gaseous TaCl3(OtBu) (name: (tert-butoxo)trichlorotantalum) was studied in binary-encounter-Bethe (BEB) theory on Hartree-Fock orbitals with an ωB97M-V threshold (remark: not checked against measurements; Hartree-Fock's electronic state may differ from DFT's), where its total electron-impact ionization cross section at 8 eV equals 0.103 Å², its total electron-impact ionization cross section at 10 eV equals 0.349 Å², its total electron-impact ionization cross section at 12 eV equals 0.562 Å², its total electron-impact ionization cross section at 15 eV equals 2.25 Å², its total electron-impact ionization cross section at 20 eV equals 7.71 Å² and its total electron-impact ionization cross section at 30 eV equals 15.6 Å². Within binary-encounter-Bethe (BEB) theory on Hartree-Fock orbitals with an ωB97M-V threshold, gaseous Rh(allyl)2 (name: bis(allyl)rhodium) (remark: not checked against measurements; its ionization threshold is unsure; Hartree-Fock's electronic state may differ from DFT's) is found to have a total electron-impact ionization cross section at 8 eV of 0.0868 Å², a total electron-impact ionization cross section at 10 eV of 0.580 Å², a total electron-impact ionization cross section at 12 eV of 1.51 Å², a total electron-impact ionization cross section at 15 eV of 3.57 Å², a total electron-impact ionization cross section at 20 eV of 7.72 Å² and a total electron-impact ionization cross section at 30 eV of 13.9 Å². Within binary-encounter-Bethe (BEB) theory on Hartree-Fock orbitals with an ωB97M-V threshold, gaseous W(CO)5(NH3) (name: amminepentacarbonyltungsten) (remark: not checked against measurements; its ionization threshold is unsure; Hartree-Fock's electronic state may differ from DFT's) is found to have a total electron-impact ionization cross section at 8 eV of 0.299 Å², a total electron-impact ionization cross section at 10 eV of 1.61 Å², a total electron-impact ionization cross section at 12 eV of 2.82 Å², a total electron-impact ionization cross section at 15 eV of 4.25 Å², a total electron-impact ionization cross section at 20 eV of 7.37 Å² and a total electron-impact ionization cross section at 30 eV of 13.8 Å². Within binary-encounter-Bethe (BEB) theory on Hartree-Fock orbitals with an ωB97M-V threshold, gaseous Si(OSiH3) (name: (siloxo)silicon) (remark: not checked against measurements) is found to have a total electron-impact ionization cross section at 8 eV of 0.423 Å², a total electron-impact ionization cross section at 10 eV of 0.941 Å², a total electron-impact ionization cross section at 12 eV of 1.41 Å², a total electron-impact ionization cross section at 15 eV of 2.49 Å², a total electron-impact ionization cross section at 20 eV of 4.49 Å² and a total electron-impact ionization cross section at 30 eV of 7.17 Å². Within binary-encounter-Bethe (BEB) theory on Hartree-Fock orbitals with an ωB97M-V threshold, gaseous SiMe2(nBu) (name: butyldimethylsilicon) (remark: not checked against measurements) is found to have a total electron-impact ionization cross section at 8 eV of 0.254 Å², a total electron-impact ionization cross section at 10 eV of 0.690 Å², a total electron-impact ionization cross section at 12 eV of 1.17 Å², a total electron-impact ionization cross section at 15 eV of 2.83 Å², a total electron-impact ionization cross section at 20 eV of 7.41 Å² and a total electron-impact ionization cross section at 30 eV of 14.0 Å². gaseous CHI2 (name: diiodomethyl radical) was studied in binary-encounter-Bethe (BEB) theory on Hartree-Fock orbitals with an ωB97M-V threshold (remark: not checked against measurements), where its total electron-impact ionization cross section at 8 eV equals 0.0231 Å², its total electron-impact ionization cross section at 10 eV equals 0.321 Å², its total electron-impact ionization cross section at 12 eV equals 1.56 Å², its total electron-impact ionization cross section at 15 eV equals 3.75 Å², its total electron-impact ionization cross section at 20 eV equals 6.88 Å² and its total electron-impact ionization cross section at 30 eV equals 10.4 Å². Within binary-encounter-Bethe (BEB) theory on Hartree-Fock orbitals with an ωB97M-V threshold, gaseous YH (name: yttrium monohydride) (remark: not checked against measurements; Hartree-Fock's electronic state may differ from DFT's) is found to have a total electron-impact ionization cross section at 8 eV of 1.25 Å², a total electron-impact ionization cross section at 10 eV of 2.55 Å², a total electron-impact ionization cross section at 12 eV of 3.73 Å², a total electron-impact ionization cross section at 15 eV of 5.15 Å², a total electron-impact ionization cross section at 20 eV of 6.51 Å² and a total electron-impact ionization cross section at 30 eV of 7.41 Å². Within binary-encounter-Bethe (BEB) theory on Hartree-Fock orbitals with an ωB97M-V threshold, gaseous Co(NMe2) (name: (dimethylamido)cobalt) (remark: not checked against measurements; its ionization threshold is unsure; Hartree-Fock's electronic state may differ from DFT's; a ground state's spin is unsure; spin-contaminated) is found to have a total electron-impact ionization cross section at 8 eV of 0.350 Å², a total electron-impact ionization cross section at 10 eV of 1.05 Å², a total electron-impact ionization cross section at 12 eV of 1.77 Å², a total electron-impact ionization cross section at 15 eV of 2.90 Å², a total electron-impact ionization cross section at 20 eV of 5.09 Å² and a total electron-impact ionization cross section at 30 eV of 8.23 Å².